Simulation summary

According to PBEsol on r2SCAN geometries, iridium interstitial in amorphous Nb₂O₅ (charge +1, Fermi level at mid-gap, mean over cells' lowest sites) (remark: not checked against measurements; a learned potential made the glass; the glass settled further in some cells) has a solution energy (against bulk Ir) of 1.63 eV and a solution energy (against a free Ir atom) of -6.75 eV. According to RPBE on r2SCAN geometries, the point defect Os_N in Mo₂N in I4₁/amd (remark: not checked against measurements; the host's order may not be its lowest; the perfect host can distort, which makes this less sure) has a solution energy (against bulk Os and N2) of 6.03 eV. At the PBEsol on r2SCAN geometries level, the point defect Auᵢ in Ti₂CN in I4₁/amd (an ordered alloy) (remark: not checked against measurements; it pushes an atom of C off its site) shows a solution energy (against bulk Au) of 10.23 eV. At the RPBE on r2SCAN geometries level, the point defect Sc_Ta in TaC in Fm-3m (rich limits set by the pure elements or spontaneous vacancies, ignoring other compounds) (remark: not checked against measurements) shows a solution energy (Ta-rich, Sc from bulk Sc) of -1.87 eV and a solution energy (C-rich, Sc from bulk Sc) of -2.28 eV. At the PBEsol on r2SCAN geometries level, iridium interstitial in amorphous HfAl₂O₅ (charge 0, mean over cells' lowest sites) (remark: not checked against measurements; a learned potential made the glass; the glass settled further in some cells) shows a solution energy (against bulk Ir) of 4.13 eV and a solution energy (against a free Ir atom) of -4.24 eV. At the optB86b-vdW on r2SCAN geometries level, Ga on Rh's site in RhAl in Pm-3m (remark: not checked against measurements) shows a solution energy (against bulk Ga and bulk Rh) of 3.18 eV. At the PBEsol on r2SCAN geometries level, Au_i in a-SiN:H ([H] = 20 at.%) (charge +2, Fermi level at mid-gap, mean over cells' lowest sites) (remark: not checked against measurements; the glass is a bond-switching model; an electronic state is unsure; charge or spin leaves the guest in some cells; the guest binds to a flaw of the glass in some cells) shows a solution energy (against bulk Au) of 3.72 eV and a solution energy (against a free Au atom) of -0.02 eV. At the PBEsol on r2SCAN geometries level, the point defect Sc_Ni in Ni₂Al₃ in P-3m1 (remark: not checked against measurements; may not be converged with the cell's size) shows a solution energy (against bulk Sc and bulk Ni) of 3.31 eV. According to DFT-r2SCAN, a vanadium atom occupying a tantalum lattice site in TaN in P-6m2 (remark: not checked against measurements) has a solution energy (against bulk V and bulk Ta) of 0.23 eV. At the PBEsol on rescaled r2SCAN geometries level, the point defect Heᵢ in Ti₂N in P4₂/mnm (most stable site, He taken from He gas) (remark: not checked against measurements) shows a solution energy (without zero-point energy) of 2.90 eV and a solution energy (with zero-point energy from r2SCAN) of 2.96 eV. According to HSE06 on r2SCAN geometries, one Rh atom inserted into a silicon-rich a-SiN:H network containing 13% hydrogen (charge +3, Fermi level at mid-gap, mean over cells' lowest sites) (remark: not checked against measurements; the glass is a bond-switching model) has a solution energy (against a free Rh atom) of -0.39 eV. At the RPBE on r2SCAN geometries level, the point defect Ge_V in V₂AlC in P6₃/mmc (remark: not checked against measurements) shows a solution energy (against bulk Ge and bulk V) of 3.90 eV. At the RPBE on r2SCAN geometries level, the point defect Fe_Ta in Ta in P4₂/mnm (the lowest of the inequivalent sites) (remark: not checked against measurements) shows a solution energy (against bulk Fe) of -0.08 eV. According to PBEsol on r2SCAN geometries, boron interstitial in amorphous Ta₄₀W₃₅Si₂₅ (relaxed from the largest voids, mean over sites) (remark: not checked against measurements; a learned potential made the glass; the glass settled further at some sites) has a solution energy (against bulk B) of -0.62 eV. According to DFT-r2SCAN, the point defect Hf_Si in TaSi₂ in P6₂22 (remark: not checked against measurements) has a solution energy (against bulk Hf and bulk Si) of 1.78 eV. According to PBEsol on rescaled r2SCAN geometries, Cl bound to the N vacancy in TiAlN₂ in I4₁/amd (Cl next to 3 Al and 3 Ti and 2 N, including the vacancy's formation, Cl taken from Cl2 gas, removed N referred to the pure element) (remark: not checked against measurements) has a solution energy (without zero-point energy) of 4.81 eV and a solution energy (with zero-point energy from r2SCAN) of 4.86 eV.